Calculated properties

At the r2SCAN with HSE06 band edges level, Ta replacing Hf in ordered Hf₀.₅Zr₀.₅O₂ (#65) (remark: such peaks were too low in GaN; this method missed its lab check on levels) shows an emission maximum assuming radiative hole capture by a center of charge 0 of 3.36 eV. According to r2SCAN with HSE06 band edges, Ti on Al's site in CuAu-ordered GaAlAs2 (P-4m2) (an ordered alloy) (remark: such peaks were too low in GaN; this method missed its lab check on levels) has a PL peak position for radiative electron capture by the +1 charge state of 0.97 eV. According to r2SCAN with HSE06 band edges + a polaron self-interaction correction, Zn replacing Sc in ordered Sc₀.₁₂₅Al₀.₈₇₅N (#8) (alloy with ordered site occupancies) (remark: such peaks were too low in GaN; this method missed its lab check on levels) has a PL peak position for radiative electron capture by the 0 charge state of 3.38 eV. According to r2SCAN+rVV10 with HSE06 band edges, As replacing In in indium phosphide InP (remark: such peaks were too low in GaN) has an emission maximum assuming radiative hole capture by a center of charge 0 of 0.65 eV. At the r2SCAN with HSE06 band edges level, Ti replacing Si in alpha-Si₃N₄ (#159) (6c site, 4-fold coordinated by nitrogen, average site–N distance 1.74 Å) (remark: may be too deep; such peaks were too low in GaN; this method missed its lab check on levels) shows an emission maximum assuming radiative hole capture by a center of charge -1 of 3.45 eV. According to r2SCAN with HSE06 band edges, As in an interstitial position in monoclinic HfO₂ (#14) (remark: a lower state may be missing; such peaks were too low in GaN) has an emission maximum assuming radiative hole capture by a center of charge -3 of 2.98 eV. At the r2SCAN with HSE06 band edges level, S replacing O in ferroelectric LiNbO₃ (#161) (remark: such peaks were too low in GaN) shows a PL peak position for radiative electron capture by the +1 charge state of 1.80 eV. According to r2SCAN with HSE06 band edges, Ni replacing Si in zinc-blende SiC (remark: such peaks were too low in GaN; this method missed its lab check on levels) has a PL peak position for radiative electron capture by the +1 charge state of 1.06 eV. According to r2SCAN with HSE06 band edges, Pb replacing Zr in zirconium oxide ZrO₂ (#137) (remark: such peaks were too low in GaN) has a PL peak position for radiative electron capture by the -1 charge state of 1.93 eV. At the r2SCAN+rVV10 with HSE06 band edges level, Rh replacing Mo in 2H-MoS₂ (#194) (remark: such peaks were too low in GaN) shows an emission maximum assuming radiative hole capture by a center of charge -1 of 0.65 eV. At the r2SCAN with HSE06 band edges level, Ti in an interstitial position in Si (remark: a lower state may be missing; such peaks were too low in GaN) shows an emission maximum assuming radiative hole capture by a center of charge 0 of 0.85 eV. At the r2SCAN with HSE06 band edges level, Si on O's site in rhombohedral YOF (R-3m) (remark: an unsure finite-size correction; such peaks were too low in GaN) shows an emission maximum assuming radiative hole capture by a center of charge +2 of 2.40 eV. According to r2SCAN with HSE06 band edges, Be replacing Pb in orthorhombic PbZrO₃ (4-fold oxygen-coordinated 4g site, mean bond distance 2.50 Å) (remark: a lower state may be missing; may be too deep; such peaks were too low in GaN) has an emission maximum assuming radiative hole capture by a center of charge -2 of 2.56 eV. According to r2SCAN with HSE06 band edges, Mo in an interstitial position in gallium phosphide GaP (remark: a lower state may be missing; such peaks were too low in GaN) has a PL peak position for radiative electron capture by the +1 charge state of 1.13 eV. At the r2SCAN with HSE06 band edges level, Ru replacing Al in cubic AlP (remark: such peaks were too low in GaN) shows an emission maximum assuming radiative hole capture by a center of charge 0 of 1.02 eV. According to r2SCAN with HSE06 band edges, C on N's site in Si2ON2 (Cmc21) (remark: such peaks were too low in GaN; this method missed its lab check on levels) has a PL peak position for radiative electron capture by the 0 charge state of 2.86 eV. At the r2SCAN+rVV10 with HSE06 band edges level, Ni replacing Al in aluminum antimonide AlSb (remark: such peaks were too low in GaN; this method missed its lab check on levels) shows a PL peak position for radiative electron capture by the 0 charge state of 1.00 eV. According to r2SCAN+rVV10 with HSE06 band edges, Y replacing Mo in 2H-MoTe₂ (remark: the carriers may be the host's own; such peaks were too low in GaN; this method missed its lab check on levels) has a PL peak position for radiative electron capture by the 0 charge state of 0.66 eV. At the r2SCAN with HSE06 band edges level, Ir replacing Ga in gallium nitride GaN (remark: such peaks were too low in GaN) shows a PL peak position for radiative electron capture by the +2 charge state of 1.23 eV. According to r2SCAN with HSE06 band edges, Co in an interstitial position in zinc selenide ZnSe (remark: a lower state may be missing; such peaks were too low in GaN) has a PL peak position for radiative electron capture by the +2 charge state of 1.43 eV. According to r2SCAN with HSE06 band edges, Rh replacing Ge in ordered Ge₀.₂₅Si₀.₇₅ (#115) (alloy with ordered site occupancies) (remark: such peaks were too low in GaN; this method missed its lab check on levels) has an emission maximum assuming radiative hole capture by a center of charge 0 of 0.38 eV. According to r2SCAN+rVV10 with HSE06 band edges, B on Te's site in rhombohedral Bi2Te3 (R-3m) (on the 6c site with 3 Bi + 2 Te neighbours at a mean 3.36 Å) (remark: such peaks were too low in GaN; this method missed its lab check on levels) has an emission maximum assuming radiative hole capture by a center of charge +2 of 0.32 eV. At the r2SCAN with HSE06 band edges + a polaron self-interaction correction level, La replacing Al in ordered Ga₀.₁₂₅Al₀.₈₇₅N (#8) (ordered alloy, Wyckoff position 2a, coordinated by 4 N at an average distance of 1.90 Å) (remark: such peaks were too low in GaN) shows a PL peak position for radiative electron capture by the +1 charge state of 3.66 eV. According to r2SCAN with HSE06 band edges + a polaron self-interaction correction, K replacing Mg in magnesium oxide MgO (remark: such peaks were too low in GaN; this method missed its lab check on levels) has a PL peak position for radiative electron capture by the 0 charge state of 4.01 eV.